Simulation summary

r2SCAN predicts that a (0 1 0)-oriented surface of orthorhombic KNb2S4 (potassium niobium sulfide) in Pmm2 (alternate slab termination) has a γ_surf of 0.64 J/m2.

PBE predicts that the (10-12) surface of SrAlGe in P-6m2 has a γ_surf of 0.76 J/m2.

r2SCAN+rVV10 gives a (1 0 1)-oriented surface of orthorhombic LaIrSb (lanthanum iridium antimonide) in Pnma a γ_surf of 1.08 J/m2.

r2SCAN+rVV10 predicts that a (10-11)-oriented surface of hexagonal YCuTe2 (yttrium copper telluride) in P63mc has a γ_surf of 0.61 J/m2.

r2SCAN predicts that cubic Nb3P4S3(2 1 1) surface in Im-3m has a γ_surf of 0.64 J/m2.

r2SCAN predicts that cubic intermetallic ZrIr2Zn(1 1 1) surface in Fm-3m has a γ_surf of 2.57 J/m2.

r2SCAN+rVV10 gives a (1 0 0)-oriented surface of cubic LaRhSi (lanthanum rhodium silicide) in P213 a γ_surf of 1.64 J/m2.

r2SCAN+rVV10 gives a (0001)-oriented surface of trigonal Li2CeAs2 (lithium cerium arsenide) in P-3m1 a γ_surf of 0.46 J/m2.

r2SCAN+rVV10 gives a (1 2 0)-oriented surface of braggite (PdPt3S4) (remark: may be polar) a γ_surf of 1.34 J/m2.

r2SCAN+rVV10 gives a (0 0 1)-oriented surface of tetragonal YCo2B2 (yttrium cobalt boride) in I4/mmm (spin-restricted) a γ_surf of 2.27 J/m2.

r2SCAN gives monoclinic Ba2Pd2P2H(1 1 0) surface in P21 a γ_surf of 0.53 J/m2.

r2SCAN gives the (10-11) surface of RhB in P63/mmc a γ_surf of 2.03 J/m2.

r2SCAN+rVV10 predicts that the (0001) surface of dolomite-type BaTi(BO3)2 in R-3 has a γ_surf of 0.84 J/m2.

r2SCAN predicts that tetragonal intermetallic BaIr4Al4(0 0 1) surface in P4/nmm has a γ_surf of 0.18 J/m2.

r2SCAN predicts that a (11-20)-oriented surface of rhombohedral DyBi3O6 (dysprosium bismuth oxide) in R-3 has a γ_surf of 0.32 J/m2.

PBE gives a (0001)-oriented surface of trigonal RbPa2As3 (rubidium protactinium arsenide) in P-3m1 a γ_surf of 0.41 J/m2.

PBE predicts that the (103) surface of Ni2Pt3Be3 in P4/mmm (no spin) has a γ_surf of 1.97 J/m2.

PBE gives the (001) surface of CeRh2Si2 in I4/mmm a γ_surf of 1.51 J/m2.

PBE predicts that cubic Laves phase MgCu2(3 1 1) surface has a γ_surf of 1.23 J/m2.

r2SCAN predicts that cubic intermetallic SrAuPb(1 0 0) surface in F-43m has a γ_surf of 0.61 J/m2.

r2SCAN+rVV10 predicts that tetragonal Sc2PoO2(0 0 1) surface in I4/mmm (alternate slab termination) has a γ_surf of 1.30 J/m2.

r2SCAN predicts that a (1 0 0)-oriented surface of cubic PaOs3B (protactinium osmium boride) in Pm-3m has a γ_surf of 2.70 J/m2.

r2SCAN+rVV10 predicts that a (0001)-oriented surface of trigonal CuCdI3 (copper cadmium iodide) in P-31m has a γ_surf of 0.11 J/m2.

r2SCAN+rVV10 predicts that a (0 0 1)-oriented surface of monoclinic NiS2 (nickel sulfide) in C2/c (spin-restricted) has a γ_surf of 0.65 J/m2.

r2SCAN+rVV10 predicts that the (001) surface of ScIrBi in I4mm has a γ_surf of 0.22 J/m2.

r2SCAN predicts that hexagonal intermetallic CsYAu4(0001) surface in P6/mmm has a γ_surf of 0.33 J/m2.

r2SCAN predicts that a (1 0 0)-oriented surface of tetragonal SrRhGe3 (strontium rhodium germanide) in I4mm has a γ_surf of 0.89 J/m2.

r2SCAN+rVV10 predicts that cubic intermetallic Ba2PdAg(3 3 1) surface in Fm-3m has a γ_surf of 0.65 J/m2.

r2SCAN+rVV10 gives a (01-12)-oriented surface of rhombohedral Y2Rh3Ge (yttrium rhodium germanide) in R-3m (alternate slab termination) a γ_surf of 1.82 J/m2.

PBE predicts that orthorhombic intermetallic YSn2(0 1 0) surface in Cmcm has a γ_surf of 0.85 J/m2.

r2SCAN predicts that a (01-15)-oriented surface of rhombohedral Cu2Al3Ge (copper aluminum germanide) in R3m has a γ_surf of 1.18 J/m2.

r2SCAN+rVV10 predicts that the (10-12) surface of YPt2Pb in P63/mmc has a γ_surf of 1.30 J/m2.